Calculated properties

diamond cubic Si (space group Fd-3m), interstitial Ru, charge +1, spin 1/2, about D2d symmetry, nucleus: Si with 4 Si at 2.33 to 2.36 Å, 4.8 Å from the atom with the most spin, mean of 4 alike
functional: HSE06
remark: the isotropic part lacks core polarization
²⁹Si a_iso: 4.35 MHz
anisotropic part b of the silicon-29 hyperfine interaction (where A∥ = a + 2b): 0.18 MHz

low quartz (silica), Mg_Si–V_O pair, charge -1, spin 1/2, about C1 symmetry, nucleus: Si with 3 O at 1.61 to 1.62 Å, with the most spin
functional: HSE06
remark: the isotropic part lacks core polarization
²⁹Si a_iso: -993 MHz
anisotropic part b of the silicon-29 hyperfine interaction (where A∥ = a + 2b): -54.3 MHz

4H-SiC (space group P63mc), W on Si's site, 4H polytype, charge 0, spin 1, on the quasi-cubic site of Si, about C3v symmetry, nucleus: Si with 4 C at 1.87 to 1.89 Å, 3.2 Å from the atom with the most spin, mean of 3 alike
functional: HSE06
remark: the isotropic part lacks core polarization
²⁹Si a_iso: -29.9 MHz
anisotropic part b of the silicon-29 hyperfine interaction (where A∥ = a + 2b): -1.58 MHz

beta-silicon nitride, Au_i, charge -2, spin 1/2, about Cs symmetry, nucleus: Si with 4 N at 1.68 to 1.74 Å, 5.54 Å from the atom with the most spin
functional: DD-PBE0 on HSE06 geometries
remark: this charge is never the stable one; the isotropic part lacks core polarization
²⁹Si a_iso: -19.6 MHz
anisotropic part b of the silicon-29 hyperfine interaction (where A∥ = a + 2b): -1.06 MHz